Calculated properties

An O atom (bonded to 2 In and 1 Ga at 1.89 to 2.15 Å) in amorphous mixed oxide of indium, gallium and zinc in the atomic proportions 3:2:1 (defect-free, quenched sample 6) was studied in DFT-r2SCAN (remark: such values missed their lab check; a learned potential made the glass), where its ¹⁷O NMR quadrupolar coupling parameter C_Q equals 5.45 MHz and its quadrupole asymmetry parameter η equals 0.60.

Within LDA on r²SCAN+rVV10 geometries, a freestanding (110)-oriented rutile SnO2 (P42/mnm) film 6 cation layers thick (2×1 cell, bare, doped with 1 Zn for Sn and 1 O vacancy per 43 Å² cell, dopants in the second cation layer) (remark: not checked against measurements) is found to have a solution energy (taking up wurtzite ZnO and giving off rutile SnO2) of 2.161 eV per Zn and a ΔE_vac(doped) − ΔE_vac(undoped) with ΔE_vac taken as dopant-side face minus far face of -0.05 eV.

The Se vacancy adjacent to the Zn vacancy in ZnSe (zinc selenide) (in its lowest form at each charge) was studied in DFT-r2SCAN (remark: not checked against measurements), where its lowest principal value of the force dipole tensor at defect charge q = -2, Fermi level at the top of the valence band (positive when it dilates the crystal) equals -18.8 eV, its elastic dipole tensor, middle principal component, q = -2, EF at VBM, positive if the defect expands the lattice equals -18.8 eV and its largest principal value of the elastic dipole tensor in charge state -2 with the Fermi level at the VBM (positive for lattice expansion) equals -11.6 eV.

Within HSE06 on r²SCAN geometries, ZnSe (F-43m) with Br on 3.12% of the Se sites (6.9×10²⁰ cm⁻³) (periodic array of neutral dopants, at the undoped r2SCAN lattice, no spin-orbit coupling) (remark: this method missed its lab check; the sampled k-points may miss some valleys) is found to have an εF − εv of 3.516 eV, an increase in the optical gap ΔEg,opt of 1.266 eV, an electron optical mass of 0.369 m₀ and an intraband plasma frequency of 1.60 eV.

B on C's site next to P on C's site in 4H-SiC (space group P63mc) (4H polytype, charge +1, spin 1/2, on the quasi-cubic site of C and the quasi-cubic site of C, about C1 symmetry, nucleus: B with 4 Si at 1.93 to 2.01 Å, part of the defect and with the most spin) was studied in r²SCAN on HSE06 geometries, where its ¹¹B quadrupolar coupling constant CQ equals 1.82 MHz and its Voronoi spin population of the atom equals 0.304 electrons.

Ti_i diffusion in WC (tungsten carbide) (space group P-6m2) was studied in DFT-r2SCAN (remark: not checked against measurements), where its migration barrier within the (001) plane equals 1.81 eV, its upper bound on the migration barrier for three-dimensional diffusion equals 2.42 eV and its solution energy at the highest saddle point, relative to bulk Ti equals 11.46 eV.

A Cl atom (bonded to 3 Ta of the surface) of reacted SiMe3Cl (split into C2H6Si (on Ta), CH3 (on Ta) and Cl (on Ta)) on bare θ-TaN(0001), ending in Ta (coverage 1.12 per nm²) was studied in r²SCAN ΔSCF on r²SCAN+rVV10 geometries (remark: its lab check passed, but had no case like this; the surface is metastable, as it has a lower form; other products may be lower), where its BE(Cl 2p3/2) relative to the Fermi edge with single-line experimental calibration equals 199.70 eV.

adsorbed Bi cluster of size n = 6 on an isolated MoS2 monolayer with a 1/16 fraction of S vacancies in its top S plane (lowest form found, unreacted with the surface) was studied in DFT-PBEsol (remark: the same calculation in r2SCAN+rVV10 missed its lab check; each separated part has a vacancy of its own), where its binding energy per atom relative to isolated adatoms (positive = bound) equals -0.66 eV, its energy required to detach a single atom from the cluster onto the bare surface as an isolated adatom equals -0.52 eV, its binding energy relative to separate adsorbed clusters of 4 and 2 atoms (positive if bound) equals 0.91 eV and its binding energy relative to separate adsorbed clusters of 3 and 3 atoms (positive if bound) equals 1.71 eV.

a short-circuited capacitor of tetragonal P4mm KNbO3(001) with Ru-terminated RuAl(001) electrodes (16 cation planes thick, ending in NbO2 below and KO above, CsCl-type RuAl strained to fit the film, abrupt single-domain model, polarized away from the top interface) was studied in RPBE on r²SCAN+rVV10 geometries (remark: not checked against measurements; the electrode is strained by up to 5.8%; sensitive to the k-mesh; carriers spilled into the film in r2SCAN+rVV10, so barriers and fields reflect a pinned band edge, not the interface), where its through-thickness electric field in the film (positive along P, negative against it) equals -1.6 MV/cm.

Within PW6B95-D3(BJ)//ωB97X-D3(BJ), the gas-phase ligand exchange SnH(CH3)3 + SiH4 → SnH2(CH3)2 + SiH3CH3 (remark: not checked against measurements) is found to have an activation enthalpy at 298 K relative to the separated reactants on the singlet surface of 244.8 kJ mol⁻¹.

Within DFT-r2SCAN, Si on Hf's site next to Sr on Hf's site in HfZrO4 (space group Pc) (polar orthorhombic phase, Hf and Zr in alternate (001) planes, charge -2, C1 symmetry, local vibrational mode: the 2nd highest of 3) (remark: its lab check passed, but had no case like this) is found to have a harmonic wavenumber ν̃ of 841 cm-1 and a harmonic wavenumber for ²⁸Si → ³⁰Si isotopic substitution at the Si atom of the defect of 833 cm-1.

Within RPBE at r²SCAN's lattice, N at the O position adjacent to Si at the La position in A-La2O3 (charge 0, at a 4-fold site of O, C1 but nearly Cs symmetry, local vibrational mode: the 3rd highest of 5) (remark: its lab check passed, but had no case like this) is found to have a harmonic wavenumber ν̃ of 740 cm-1.

Within r²SCAN ΔSCF on r²SCAN+rVV10 geometries, a surface Ga atom (bonded to 3 N, and to Cl of the adsorbate; 1.9 Å below the adsorbate-free surface's top heavy atom) beside reacted SiMe3Cl (split into C3H10OSi (with OH from the slab, with no bond to the surface) and Cl (on Ga)) on (0001) face of GaN with three quarters of its outermost gallium atoms bound to OH and the remainder to H2O (coverage 0.95 per nm²) (remark: its lab check passed, but had no case like this; the slab has an unscreened polarization field; the surface is metastable, as it has a lower form; the slab's own field lowers the top's lines by roughly 0.2 eV against the substrate's; its calibration, in a metal, may not carry over; other products may be lower) is found to have a Ga 2p3/2 core-level binding energy (CLBE, from the surface's pre-adsorption vacuum level, aligned to one measured peak) of 1122.35 eV.

Within BEEF-vdW on rev-vdW-DF2 geometries, an ordered monolayer of the sulfonic acid C10H5F17O3S (R-SO3H → RSO3* + ½ H2, R = 1H,1H,2H,2H-perfluorodecyl) on clean silver (111) surface (3.47 molecules per nm², 1 per cell) (remark: this kind of calculation missed its lab check; such changes were mostly too negative) is found to have a work function change upon coating of 1.20 eV.

The etch step *Ru + *Cl → RuCl(g) (the Ru is an adatom, and takes Cl from the terrace) on RuAl(110) with 1.0 Cl per nm² on its terrace (1.00 nm² cell) was studied in rev-vdW-DF2//r²SCAN+rVV10 (remark: not checked against measurements; its electronic state is in doubt; r2SCAN+rVV10's magnetism here may be an artefact), where its reaction barrier equals 0.29 eV and its barrier for the reverse step, starting from the adsorbed products equals 0.59 eV.

Within r²SCAN+rVV10//rev-vdW-DF2, BH3* → BH2* + H* on Ru(10-15) precovered with 11.8 B/nm² (1.35 nm² cell) (remark: not checked against measurements) is found to have a reaction energy relative to isolated adsorbed species, without coadsorbate interactions of -0.18 eV.

Within rev-vdW-DF2, the band of the antisymmetric Si-C stretch of CH3 bonded to Si (mixed with the rock of CH3 bonded to Si; 2 modes per cell) at the reacting site after the step Ge-H* + SiMe3(NMe2) → Ge-SiMe3* + HNMe2 on Ge(111):H with one H on every atop site (1.2 nm² cell) (remark: the product may have lower forms) is found to have an intensity-weighted ⟨ν̃_harm⟩ of 675 cm-1.

N at the O position adjacent to the O vacancy in zircon-type ZrSiO4 (charge 0, spin 1/2, about Cs symmetry, nucleus: Zr with 6 O at 2.07 to 2.27 Å and 1 N at 2.12 Å, 3.06 Å from the atom with the most spin) was studied in DFT-HSE06 (remark: this charge is never the stable one), where its CQ(⁹¹Zr) equals -42.6 MHz, its η equals 0.82, its Voronoi spin population of the atom equals 0.047 electrons, its s-orbital spin population in the atom's PAW sphere equals 0.001 electrons, its integrated p spin density inside the atomic PAW sphere equals 0.001 electrons and its Nd↑ − Nd↓ in the atom's PAW sphere equals 0.019 electrons.

Within r²SCAN-D4//ωB97X-D3(BJ), the gas-phase reaction Si(CH3)2(N(CH3)2)2 + Si(OH)3(Si(OH)3) → Si(CH3)2(N(CH3)2)(Si(OH)3) + Si(OH)3(N(CH3)2) (second reactant: a molecular model of an oxygen vacancy, which is an Si-Si bond; surface modeled: silica) (remark: not checked against measurements) is found to have an enthalpy change from reactants to products at 298 K of -7.0 kJ mol⁻¹.

the reactant-side complex (gas-phase ligand exchange, Nb(CH3O)5 + AlCl3 → Nb(CH3O)4Cl + Al(CH3O)Cl2) (singlet) was studied in PBE0-D3(BJ)//ωB97X-D3(BJ) (remark: not checked against measurements), where its enthalpy relative to the separated reactants at 298 K equals -177.1 kJ mol⁻¹.

diamond (Fd-3m) with 1.56% of the C atoms replaced by Te (2.8×10²¹ cm⁻³) (periodic array of neutral dopants, at the undoped r2SCAN lattice, second-lowest competing form, site symmetry -43m) was studied in DFT-r2SCAN (remark: not checked against measurements), where its energy with respect to the energetically favoured geometry of site symmetry 3m equals 0.28 eV, its average distance from Te to its nearest neighbors equals 1.912 Å, its Te displacement from the substitutional site equals 0.00 Å and its mag. moment/dopant equals 0.94 μ_B.

Within DFT-r2SCAN, a Zn atom (bonded to 4 O; 2.93 Å from the defect) at an O vacancy holding one H (charge +1; as H on metal; the missing O was bonded to 1 Ga and 2 Zn; nearest metals Ga at 1.8 Å, Zn at 1.9 Å, Zn at 2.1 Å, Zn at 2.9 Å and Ga at 3.3 Å) in amorphous mixed oxide of indium, gallium and zinc in the atomic proportions 2:1:3 (remark: such values missed their lab check; a learned potential made the glass) is found to have a ⁶⁷Zn quadrupole coupling C_Q (eQV_zz/h) of 33.0 MHz and a quadrupole asymmetry parameter η of 0.07.

Interstitial N next to interstitial N in wurtzite AlN (space group P63mc) (charge +1, C1 symmetry, local vibrational mode: the 2nd highest of 3, shared by the defect's N and N) was studied in PBEsol at r²SCAN's lattice, where its harmonic wavenumber ν̃ equals 1226 cm-1.

Within ωB97M-V/SMD//B3LYP-D4, the aqueous cleavage of the Ga-O bond of Ga(OH)2(H2O)-OGa(OH)2(H2O) (a cluster model of Ga2O3) by H3PO4 (3 further explicit waters, etchant at 1 mol/L, a path on which the metal first binds the new group) (remark: this method missed its lab check; the metal has fewer neighbors than in many solids, so may react far more easily than its film; the metal may hold too few waters; ωB97M-V's barriers on metals are below measured ones; forms with a further bridge, which can be much lower, were left out) is found to have a Gibbs energy of activation at 25 °C taken as the largest increase from the reactants or any preceding minimum of 28.5 kJ mol⁻¹ and a log10(k_Eyring/s⁻¹) per bond at 25 °C with 1 mol/L etchant of 7.8.

Within DFT-r2SCAN, Cu at the coincidence interface of Ir(111) with Ti(0001) (one solute atom per 1.02 nm², matched at 16:13 surface cells, rotated by 13.9°, Ti strained by 2.7% and 2.7%) (remark: not checked against measurements; an idealized interface, with no sites tried inside the Ti; the interface's composition is only metastable; a lower structure may exist) is found to have a minimum segregation energy over all sites, relative to a substitutional site in bulk Ir (negative if bound) of -0.34 eV.

Within r²SCAN+rVV10, the reaction O-H* + (O)2Al(OiPr)* → (O)3Al* + iPrOH (later ligand exchange; following O-H* + AlMe2(OiPr) → O-AlMe(OiPr)* + CH4 and then O-H* + O-AlMe(OiPr)* → (O)2Al(OiPr)* + CH4; the grafted Al is bonded to two O and one OH of the surface) on hydroxylated α-Al2O3(0001), with 15.3 bridging OH per nm² (1.37 nm² cell) is found to have a transition-state Bader charge of the reacting H atom of 0.61 e and a transition-state Bader charge of the reacting Al atom of 2.57 e.

Within DFT-HSE06, the Se vacancy in 2H-WSe2 (net spin 0 μB at charge 0 and 1 μB at charge -1) (remark: such barriers missed their lab check, and real ones can be far lower) is found to have an activation barrier for capture of an electron at charge 0, Marcus model of 0.08 eV and a Marcus activation energy for hole capture by the defect in charge state -1 of 2.22 eV.

Within HISS, interstitial H near the HfO2/GaAs(110) interface (5.4 Å into the amorphous HfO2 from interface 1, the upper (110) face of GaAs against HfO2, bonded to 1 O at charge +1, bonded to 2 Hf at charge -1) (remark: one site in one model; the H stays a proton, with its electrons on the stack's own atoms; the same calculation in HSE06 missed its lab check) is found to have an effective correlation energy U_eff at charge state 0 of -3.01 eV.

Within ωB97X-D3(BJ), the gas-phase protonolysis TS for ZrCl4 + HN(CH3)2 → Zr(N(CH3)2)Cl3 + HCl (singlet path) is found to have a breaking Zr–Cl bond length of 3.06 Å, a Mayer bond index of the breaking Zr···Cl bond of 0.26, a breaking H–N bond length of 1.93 Å, a Mayer bond index of the breaking H···N bond of 0.05, a Zr-N distance (forming bond) of 2.01 Å and a Mayer bond order of the developing zirconium–nitrogen bond of 0.97.

The band of the symmetric C-H stretch of CH3 bonded to C (2 modes per cell) at the reacting site before the step O-H* + (O)2Hf(NEtMe)2* → (O)3Hf(NEtMe)* + HNEtMe (earlier: Hf(NEtMe)4 binds at O-H and loses NEtMe as HNEtMe, then the grafted group loses NEtMe as HNEtMe to another O-H) on a-SiO2 (4.1 OH/nm²) (1.5 nm² cell) was studied in r²SCAN+rVV10 (remark: such values missed their lab check in r2SCAN+rVV10; one small patch, and a learned potential made the glass), where its intensity-weighted ⟨ν̃_harm⟩ equals 3001 cm-1, its band position with Morse anharmonic correction equals 2873 cm-1 and its ν̃_harm with H replaced by ²H equals 2161 cm-1.

Within HISS, an As vacancy near the Al2O3/Ga-terminated GaAs(001) interface (1.7 Å into the GaAs from interface 1, the upper cation-terminated (001) face of GaAs against Al2O3, at a site bonded to 4 Ga) (remark: one site in one model; a metastable level in HSE06; the defect moves or rebonds away from this site; the same calculation in HSE06 missed its lab check) is found to have a (-2/-3) charge transition level above the VBM of GaAs of 0.67 eV.

the reaction Si3H8* → SiH3SiH2* + SiH3* on Si-terminated C54-TiSi2(111) precovered with 1.7 C6H6 per nm² (1.82 nm² cell) was studied in harmonic transition-state theory on r²SCAN+rVV10//rev-vdW-DF2 (remark: the same calculation in rev-vdW-DF2 missed its lab check on clean surfaces' barriers), where its log10 kb (s⁻¹ per site, unit coverages) at 300 °C equals 1.7 and its log10 of the reactive sticking probability at 300 °C, assuming no blocking by the layer equals -5.9.